Formula	Space group	System	Theory	Surface formation energy [J/m²]
LiBiSe2	P41212	(100) surface	DFT (r2SCAN)	0.20
tin arsenide (SnAs)	C2/m, #12	(001) slab	DFT (r2SCAN)	0.07